crystal; space group; method; result; lab value
BaSiB2O6; #1; r²SCAN; "crystallographic density Dx 4.29 g/cm3; decomposition energy ΔEd (compound minus competing phases) 60 meV/atom; cohesive energy (E_coh) 6.53 eV/atom"; -
PdLiH; #123; r²SCAN; "crystallographic density Dx 6.29 g/cm3; decomposition energy ΔEd (compound minus competing phases) -8 meV/atom; total density of states (TDOS) at EF 0.17 per eV per atom"; -
MgLi2H4; #227; r²SCAN; "crystallographic density Dx 1.05 g/cm3; decomposition energy ΔEd (compound minus competing phases) 36 meV/atom"; -
Pd2MgLu; #225; r²SCAN; "crystallographic density Dx 9.45 g/cm3; decomposition energy ΔEd (compound minus competing phases) 1 meV/atom; cohesive energy (E_coh) 4.39 eV/atom; total density of states (TDOS) at EF 0.46 per eV per atom"; -
Y2C2HCl; #8; r²SCAN; "crystallographic density Dx 4.02 g/cm3; decomposition energy ΔEd (compound minus competing phases) 76 meV/atom; cohesive energy (E_coh) 5.50 eV/atom; total density of states (TDOS) at EF 0.31 per eV per atom"; -
1T-tantalum carbosulfide; -; r2SCAN+rVV10; "crystallographic density Dx 9.10 g/cm3; decomposition energy ΔEd (compound minus competing phases) -40 meV/atom; cohesive energy (E_coh) 7.14 eV/atom; total density of states (TDOS) at EF 0.27 per eV per atom"; -
MoVRbO6; #9; r²SCAN; "crystallographic density Dx 4.19 g/cm3; decomposition energy ΔEd (compound minus competing phases) 12 meV/atom; cohesive energy (E_coh) 5.46 eV/atom"; -
La2ThAl; Cmcm; r²SCAN; "crystallographic density Dx 7.41 g/cm3; decomposition energy ΔEd (compound minus competing phases) 79 meV/atom; cohesive energy (E_coh) 4.52 eV/atom; total density of states (TDOS) at EF 1.06 per eV per atom"; -
Cs2MgSe2O6; #166; r2SCAN+rVV10; "crystallographic density Dx 4.80 g/cm3; decomposition energy ΔEd (compound minus competing phases) -20 meV/atom; cohesive energy (E_coh) 4.10 eV/atom"; -
RuSe2; Pnnm; r2SCAN+rVV10; "crystallographic density Dx 7.87 g/cm3; decomposition energy ΔEd (compound minus competing phases) 21 meV/atom; cohesive energy (E_coh) 4.56 eV/atom"; "RuSe2 (Pa-3): cohesive energy 4.59 eV per atom (heats of formation); RuSe2 (pyrite, Pa-3): density 8.25 g/cm³"
Ca2Sb; I4/mmm; r2SCAN+rVV10; "crystallographic density Dx 3.58 g/cm3; decomposition energy ΔEd (compound minus competing phases) -3 meV/atom; cohesive energy (E_coh) 3.47 eV/atom"; Ca2Sb (I4mm): density 3.65 g/cm³ (single crystal)
Pd2GeSiSe2; Pc; r2SCAN+rVV10; "crystallographic density Dx 7.21 g/cm3; decomposition energy ΔEd (compound minus competing phases) 68 meV/atom; cohesive energy (E_coh) 4.33 eV/atom"; -